First-principles data

formula  symmetry  case  method  remark  result
PtPdGe2  Pmn21  at 7.5 GPa  PBE  -  DOS near E<sub>F</sub> (about ±0.2 eV) 0.250 states/eV per atom
Zr3N2  R3m  -  r²SCAN+rVV10  -  DOS near E<sub>F</sub> (about ±0.2 eV) 0.688 states/eV per atom
TiC  P63/mmc  -  PBE  -  DOS near E<sub>F</sub> (about ±0.2 eV) 0.116 states/eV per atom
CuFeOS  P3m1  -  PBEsol  not the ground state  DOS near E<sub>F</sub> (about ±0.2 eV) 0.623 states/eV per atom; mean Fermi velocity ⟨v<sub>F</sub>⟩ 1.861 10⁵ m/s; near-E<sub>F</sub> spin polarization -48.85 %; largest local magnetic moment (spin contribution) 3.647 μB